Task: estimate the PBE0-D3(BJ) result for the gas-phase reaction ZnCl2 + HF → ZnFCl + HCl (remark: not checked against measurements; the saddle lies below the separated products; the barrier from the reactants' complex may be much higher).
Answer: single-step enthalpy barrier at 298 K from separated reactants 31.5 kJ mol⁻¹ and entropy of activation at 298 K and 1 bar (elementary step, from separated reactants) -117 J/(mol K)

Q: What does DFT-r2SCAN give for the point defect H(i) in o-HfO2 (space group No. 29)?
A: The QTAIM charge of the H atom with the defect in the +1 charge state is 0.58 e and the QTAIM charge of the H atom with the defect in the -1 charge state is -0.54 e.

Q: What does PBE0-D3(BJ)//ωB97X-D3(BJ) give for the pre-reaction complex of the gas-phase ligand exchange MoI4 + Al(CH3)3 → Mo(CH3)I3 + Al(CH3)2I (triplet) (remark: not checked against measurements)?
A: The enthalpy relative to the separated reactants at 298 K is -27.5 kJ mol⁻¹.

Q: What does B3LYP-D4/C-PCM with 12 explicit outer waters give for the [Zn(NH3)3(H2O)3]2+ cation in aqueous media (octahedral, singlet)?
A: The mean zinc–ammonia bond length is 2.142 angstrom, the average Zn–OH₂ bond length is 2.227 angstrom, the number of solute–H···OH₂ hydrogen bonds to the outer waters is 7 and the count of accepted hydrogen bonds from outer-sphere water is 2.

Task: estimate the CCSD(T)//PBE0-D3(BJ) result for the gas-phase reaction PH2(NEtMe) → PH2(NHMe) + C2H4 (remark: not checked against measurements).
Answer: reaction enthalpy ΔH_r at T = 298 K 75.1 kJ mol⁻¹

Task: estimate the ωB97X-D3(BJ) result for the gas-phase silylation Ni(CH2CHCH2)Cp + Si2H6 → Ni(SiH3)Cp + SiH3CH2CHCH2.
Answer: triplet-path activation entropy from the free reactants (298 K, 1 bar) -162.7 J/(mol K) and vibrational zero-point energy of the triplet transition state relative to that of the isolated reactants 6.1 kJ mol⁻¹

Task: estimate the transition-state theory on r2SCAN-D4//PBE0-D3(BJ) result for the gas-phase reaction ZnH(tBu) → ZnH2 + Me2C=CH2 (remark: not checked against measurements).
Answer: log10 k∞ (s⁻¹) at 200 °C -5.2, log10 k∞ (s⁻¹) at 300 °C -1.9 and log10 k∞ (s⁻¹) at 400 °C 0.4

Task: estimate the B2GP-PLYP-D3(BJ)//ωB97X-D3(BJ) result for the gas-phase ion-pair formation e⁻ + SnMe(NH2)2 → Sn(NH2)2⁺ + CH3⁻ + e⁻ (remark: not checked against measurements).
Answer: thermochemical threshold at 0 K 9.25 eV

Q: What does r2SCAN+rVV10 give for Mo(CO)6 adsorbed on hydroxylated hexagonal La2O3(0001), with 10.0 OH per nm² (coverage 0.83 per nm², intact) (remark: not checked against measurements; one of several forms of this termination; the surface is metastable, as it has a lower form; a bond of the surface opens)?
A: The binding energy to the surface (negative if bound) is -1.34 eV.

Q: What does r2SCAN+rVV10//rev-vdW-DF2 give for SiI3OCH(CH3)2 adsorbed on Si-terminated TiSi2(111) (Strukturbericht C54) (remark: the same calculation in rev-vdW-DF2 missed its lab check on binding energies)?
A: The harmonic Gibbs free energy of adsorption at 10 Pa and 200 °C is 0.63 eV, the harmonic Gibbs free energy of adsorption at 10 Pa and 300 °C is 0.92 eV and the harmonic Gibbs free energy of adsorption at 10 Pa and 400 °C is 1.20 eV.

Q: What does r2SCAN on r2SCAN+rVV10 geometries give for the 180° domain wall on (10-10) in wurtzite Ga0.954B0.046N (the zigzag inversion boundary IDB*, one random arrangement of 216 sites) (remark: not checked against measurements)?
A: The domain wall energy per unit area is 314 mJ/m² and the mean energy barrier for one-step propagation of a planar domain wall is 558 mJ/m².

Task: estimate the r2SCAN+rVV10 result for Ti(OiPr)4 adsorbed on β-Si3N4(0001) with 6.0 F and 6.0 NH per nm² (coverage 0.67 per nm², intact).
Answer: net Bader charge of the adsorbate 0.06 e and adsorption-induced vacuum level shift -0.81 eV

Task: estimate the DFT-HSE06 result for interstitial O in amorphous In-Ga oxide (In:Ga = 2:1) (Fermi level at the conduction band minimum, against ½O2) (remark: a learned potential made the glass; not checked against measurements, and a related check on crystals missed).
Answer: site-to-site variation (standard deviation) of ΔH_f for the defect with charge 0 0.22 eV and site-to-site variation (standard deviation) of ΔH_f for the defect with charge -2 0.34 eV

Task: estimate the ωB97M-V/SMD//B3LYP-D4 with no outer waters result for aqueous [Te(C6H5O7)(OH)4]⁻ (octahedral, singlet, ligand bound by 1 alcohol O and 1 carboxyl O, protonated at carboxyl O; ligand, in any protonation state: citrate).
Answer: HOMO energy -10.015 eV, LUMO energy (may be a diffuse state) -0.627 eV, continuum solvation free energy ΔG_solv -291.2 kJ mol⁻¹ and μ (center-of-mass origin) 17.10 D

Q: What does harmonic transition-state theory on rev-vdW-DF2 give for the AlBrI3* → AlBrI2* + I* step on the Al-terminated γ-TiAl(110) slab (remark: this method missed its lab check on barriers)?
A: The log10 k_fwd (s⁻¹) at 200 °C is 11.7, the log10 k_fwd (s⁻¹) at 300 °C is 11.8, the log10 k_fwd (s⁻¹) at 400 °C is 11.9 and the base-10 logarithm of the per-site reverse rate constant in s⁻¹ at 300 °C and unit coverages is 6.7.

Task: estimate the DFT-r2SCAN result for an O atom (bonded to 1 In, 1 Ga and 2 Zn; to 1 In, 1 Ga and 1 Zn without the defect; 2.97 Å from the defect) at interstitial H (charge +1; as a hydroxyl; nearest metals Ga at 2.4 Å, In at 2.6 Å, Zn at 2.8 Å, Ga at 3.2 Å and Zn at 3.3 Å) in amorphous InGaZnO4 of low density (4.75 g/cm³) (remark: such values missed their lab check; a learned potential made the glass).
Answer: electric quadrupole coupling constant C_Q of the O-17 nucleus 2.57 MHz and EFG asymmetry parameter η 0.64

Q: What does r2SCAN + transition-state theory give for vacant O site in amorphous In–Ga–Zn oxide (In:Ga:Zn = 4:2:3) (168-atom sample no. 5) (remark: a learned potential made the glass; not checked against measurements)?
A: The log10 D (cm²/s) at 100 °C, q = +2 is -20.8, the log10 D (cm²/s) at 200 °C, q = +2 is -16.8, the log10 D (cm²/s) at 300 °C, q = +2 is -14.1 and the log10 D (cm²/s) at 400 °C, q = +2 is -12.2.

Q: What does DFT-r2SCAN give for Fe-substituted m-phase ZrO2 (P21/c) with a Fe cation fraction of 18.8% and a compensating O-vacancy fraction of 4.69% (stress-free, one quasi-random Zr26Fe6O61 cell) (remark: not checked against measurements; an electronic state is unsure)?
A: The relative energy with respect to the ferroelectric Pca2_1 phase is -66.9 meV per formula unit.

Task: estimate the ωB97X-D3(BJ) result for gaseous AlH2(NHMe) (name: dihydrido(methylamido)aluminium).
Answer: center-to-ligand Al-H separation 1.581 angstrom, interatomic distance d(Al-N) 1.768 angstrom, H–Al–H valence angle 124 deg and θ_H-Al-N 118 deg

Q: What does r2SCAN ΔSCF on HSE06 geometries give for an O atom (bonded to 2 Si at 1.62 to 1.63 Å with an angle of 148°; 3.0 Å from the defect's centre; 1.1 Å into the amorphous SiO2 from the interface) at a Si dangling bond (backed by three Si, a model of the Pb1 centre) with added F (charge 0; 0.2 Å into the Si from the interface) in a stack of SiO2 film on the Si(001) substrate in model 3 (remark: atoms' shifts narrowly missed their lab check; one small model of the interface)?
A: The O 1s chemical shift relative to the same atom in the absence of the defect is -0.08 eV.

Q: What does PBE0-D3(BJ)/SMD//B3LYP-D4 with 12 explicit outer waters give for the formation of [HfBr(OH)3(H2O)2] and H2O from [Hf(OH)4(H2O)2], Br⁻ and H⁺ in aqueous solution (remark: not checked against measurements, and ωB97M-V/SMD's mean absolute error on binding constants is 1.8 log units; a species may have a lower form)?
A: The decimal logarithm of the equilibrium constant K at 25 °C is 0.1.

Q: What does harmonic transition-state theory on r2SCAN+rVV10//rev-vdW-DF2 give for the dissociation of adsorbed SiH2F2 into adsorbed SiHF2 and H on W(110) (remark: the same calculation in rev-vdW-DF2 missed its lab check on barriers; it probably has a faster way to split)?
A: The log10 k_fwd (s⁻¹) at 200 °C is 12.8, the log10 k_fwd (s⁻¹) at 300 °C is 12.8, the log10 k_fwd (s⁻¹) at 400 °C is 12.9, the base-10 logarithm of the per-site reverse rate constant in s⁻¹ at 300 °C and unit coverages is 10.8 and the log10 of the fraction of gas-phase collisions with the surface that lead to reaction at 300 °C is 0.0.

Task: estimate the r2SCAN+rVV10 result for one H2O molecule in densified SiO2 glass (at one cell's lowest site, centred 2.06 Å from the nearest atom of the undisturbed glass, closest contact H to O 1.47 Å, at rest) (remark: the glass is a bond-switching model).
Answer: net molecular charge (Bader) -0.03 e, longest molecular bond length 0.998 angstrom, greatest distance moved by any atom of the glass 0.32 angstrom and strain energy of the glass network 1.30 eV

Q: What does CCSD(T)//ωB97X-D3(BJ) give for the gas-phase dissociative electron attachment e⁻ + ReO2(NMe2) → ReO2 + NMe2⁻ (remark: not checked against measurements; some of this molecule's thresholds have a large triples correction)?
A: The thermochemical threshold at 0 K is 4.03 eV.